First-principles data

Crystal, Space group, System, Functional, Remark, Result
unsupported (001) nanosheet of 6 cation layers taken from the Pbcn polymorph of SnO2 (isostructural with α-PbO2), -, "indexed on a 4.7 × 5.7 × 5.2 Å cell, bare", r2SCAN+rVV10, this method missed its lab check, "interlayer relaxation between cation layers 1 and 2 relative to the bulk (numbered from the surface, averaged over both faces) 0.4 %; interlayer relaxation between cation layers 2 and 3 relative to the bulk (numbered from the surface, averaged over both faces) 1.8 %; interlayer relaxation between cation layers 3 and 4 relative to the bulk (numbered from the surface, averaged over both faces) -0.6 %"
an O vacancy in amorphous In-Sn-Zn oxide (In:Sn:Zn = 3:1:2), -, -, DFT-HSE06, a learned potential made the glass; not checked against measurements, "SD over sites of the lowest one-hop vacancy diffusion barrier, charge state +2 0.32 eV"
gas-phase dissociation RhCp(NCMe) → RhCp + MeCN, -, NCMe: acetonitrile, ωB97M-V//ωB97X-D3(BJ), not checked against measurements, "bond strength (BDE, 0 K) 1.31 eV"
silicon, Fd-3m, "ordered substitutional alloy with Te occupying 1/16 of the Si sites, neutral Si15Te cell of symmetry R3m, in tension along [111], other stresses relaxed", DFT-r2SCAN, "the cell distorts with no load, and only one orientation of that was followed; a metastable form, as the cell has a lower one with no load", stored elastic energy at 1% elongation 1.0 meV/atom; stored elastic energy at 2.5% elongation 6.0 meV/atom; stored elastic energy at 5% elongation 23.7 meV/atom; stored elastic energy at 7.5% elongation 52.1 meV/atom; stored elastic energy at 10% elongation 89.5 meV/atom; stored elastic energy at 12.5% elongation 134.0 meV/atom
one additional C atom incorporated in an amorphous Ru80P20 matrix, -, "in one cell, at the highest saddle of the easiest endless path, with nearby atoms Ru 1.90, Ru 1.91, Ru 1.95, Ru 2.37 Å away", DFT-r2SCAN, a learned potential made the glass, "lowest (imaginary) vibrational frequency of C in the frozen host, of three modes 220 cm⁻¹; frozen-host C vibrational frequency ν_2 (second of three in ascending order) 534 cm⁻¹; ν_max of the three C modes (host fixed) 864 cm⁻¹"
amorphous oxide of In and Zn in the atomic ratio 2:1, -, "Zn atom (bonded to 4 O; 3.92 Å from the defect) at interstitial H (charge -1; as H on metal; nearest metals Zn at 1.7 Å, In at 2.1 Å, In at 2.2 Å, In at 3.0 Å and In at 3.0 Å)", DFT-r2SCAN, such values missed their lab check; a learned potential made the glass; usually not the lowest form at this charge, ⁶⁷Zn quadrupolar coupling constant C_Q 22.4 MHz; asymmetry parameter of the nuclear quadrupole interaction 0.77
zinc orthostannate, P4_122, substitutional B impurity at the Sn site (BSn), DFT-HSE06, the carriers may be the host's own; a charge may not be stable; not checked against measurements, most positive thermodynamically stable charge state 3 e
p(2×2)-O on Ir(111) at a quarter monolayer in fcc hollows, -, "band of the C-C stretch of CH bonded to two C and Ru (mixed with the bend of CH bonded to two C and Ru; C-C stretch of CH2 bonded to two C; the 3rd highest in wavenumber of 4 such; one mode per cell) at the reacting site after the step Ru(EtCp)2 → C14H17Ru* + H* (Ru(EtCp)2 dissociates at a C-H bond of an ethyl's CH3), 1.0 nm² cell", DFT-PBEsol, the product may have lower forms, average length of the stretching bonds 1.433 angstrom
cubic indium(III) oxide, -, "Mg-N pair (MgIn–NO), charge +2, spin 1, on the In site with 6 O at a mean 2.19 Å, about C1 symmetry, nucleus: N with 1 O at 1.26 Å, 1 Mg at 2.33 Å and 2 In at 2.51 to 2.55 Å, part of the defect and with the most spin", r2SCAN on HSE06 geometries, -, ¹⁴N quadrupole coupling constant e²qQ/h 2.13 MHz; Voronoi spin population of the atom 1.217 electrons
"three-coordinated Si defect (2 × Si, 1 × O neighbors) near the interface of Si(001) with HfO2", -, "0.6 Å into the Si from interface 2, the lower (001) face of Si against HfO2, total charge 0, reaction: Si• + H2O → Si-OH + H", RPBE + transition-state theory with a kT/h prefactor, "one path at one site in one model; the released atom ends up bonded, not free; more than one step, with one saddle converged; not checked against measurements", log10(k_rev/s⁻¹) with zero-point energy correction at 125 °C -0.5; log10(k_rev/s⁻¹) with zero-point energy correction at 400 °C 5.2
niobium diboride, P6/mmm, substitutional Re impurity at the Nb site (ReNb), DFT-r2SCAN, not checked against measurements; the ideal crystal is unstable in this method, solution energy of Re relative to bulk Re and bulk Nb 2.98 eV
beta-gallium(III) oxide, C2/m, "substitutional S impurity at the O site (SO), charge +4, on the O site with 3 Ga at 1.84 to 1.94 Å, atom: S with 2 O at 1.58 to 1.59 Å and 2 Ga at 2.39 to 2.40 Å, part of the defect", r2SCAN ΔSCF, "such values missed their lab check, which had only other elements; metastable, as the same atoms form a lower defect", ΔE_B(S 2p) relative to S_O (q = 0) 6.17 eV; initial-state S 2p binding-energy shift with respect to the S_O defect with charge 0 5.89 eV; final-state relaxation contribution to the S 2p BE shift (reference: S on the O sublattice at charge 0) 0.28 eV
HF2⁻-mediated Al–N bond scission in the AlN model cluster AlF2(H2O)-NHAl(OH)2(H2O) in water, -, "3 further explicit waters, etchant at 1 mol/L, a path on which the metal first binds the new group", r2SCAN-D4/SMD//B3LYP-D4, "this method missed its lab check; the metal has fewer neighbors than in many solids, so may react far more easily than its film; the metal may hold too few waters; ωB97M-V's barriers on metals are below measured ones; forms with a further bridge, which can be much lower, were left out", Gibbs energy of activation at 25 °C taken as the largest increase from the reactants or any preceding minimum 34.9 kJ/mol; log10 of the per-bond transition state theory rate in s⁻¹ at 25 °C in 1 M etchant 6.7
the aqueous cleavage of the Si-F bond of Si(SiH3)3-F (a cluster model of silicon after a halogen's etch) by water, -, "1 further explicit water, in pure water, direct path with no adduct", ωB97M-V/SMD//B3LYP-D4, this method missed its lab check, Gibbs energy of activation at 25 °C taken as the largest increase from the reactants or any preceding minimum 98.9 kJ/mol; log10(k_Eyring/s⁻¹) per bond at 25 °C in pure water -4.5
ruthenium monosilicide, Pm-3m, "substitutional Ni impurity at the Si site (NiSi), rich limits set by the pure elements or spontaneous vacancies, ignoring other compounds", optB86b-vdW on r2SCAN geometries, not checked against measurements; may not be converged with the cell's size, heat of solution of bulk nickel at the Ru-rich limit 0.25 eV; heat of solution of bulk nickel at the Si-rich limit 0.85 eV
O3* on tmm-precovered Ru(10-15) (2.2 tmm/nm²), -, "1.35 nm² cell, tmm: trimethylenemethane", rev-vdW-DF2, an adsorbed state may be short-lived; it may split as it lands; the layer has a lower arrangement that the search missed; the search may have missed a lower arrangement of the layer, net QTAIM charge on the adsorbate -0.92 e; ΔΦ (after minus before adsorption) 0.36 eV; highest harmonic vibrational frequency of the adsorbate 764 cm⁻¹